Calculated properties

Crystal, System, Method, Remark, Harmonic normal-mode frequency [cm^-1]
OH-terminated α-cristobalite SiO2(101) with 4.9 single Si-OH groups per nm², "gain peak (mostly the antisymmetric Si-O stretch of O bonded to two Si) in the infrared difference spectrum (after less before, reacting groups only, field normal to the surface, 20 cm-1 line width) of the step O-H* + SiMe3(OMe) → O-SiMe2(OMe)* + CH4, 1.6 nm² supercell", r2SCAN+rVV10, such values missed their lab check in r2SCAN+rVV10; the product may have lower forms, 1189